Co2ZrSi2 (I4/mmm), -3% uniaxial strain along [100]
functional: HSE12s
calculated energy gap: 0.0 eV

CoTaHfSi2 (I-4m2)
functional: DFT-HSE06
calculated energy gap: 0.0 eV

Be2Sn2P3Bi (C2)
functional: DFT-HSE06
calculated energy gap: 0.7 eV

InSbSe4 (C2/m)
functional: rVV10
calculated energy gap: 0.0 eV

CoTi (Pm-3m), +2% biaxial strain parallel to (110)
functional: PBEsol+SOC
calculated energy gap: 0.0 eV
measured: unstrained CoTi (Pm-3m): band gap = 0 eV (a metal, no gap)

Mo3VS7Se (Cm), -3% [001] uniaxial strain, lateral dimensions fixed
functional: GFN1-xTB (tight binding)
calculated energy gap: 0.0 eV

MoSbF6 (R-3), at the lattice parameters of MoBiF6
functional: DFT-HSE06
calculated energy gap: 3.5 eV

YbIn2O4 (C2/m)
functional: RS-DDH
remark: 4f levels left out
calculated energy gap: 2.2 eV